Simulation summary

| formula | symmetry | functional | remark | energy relative to the P6222 phase [meV per atom] |
|---|---|---|---|---|
| C40 TaSi2 | P6422 | MACE-MPA-0 (machine-learned potential) | - | 0.00 |
| alpha-quartz GeO2 | P3121 | AM05 | doubtful: it includes the strain energy of another functional's geometry | -59.89 |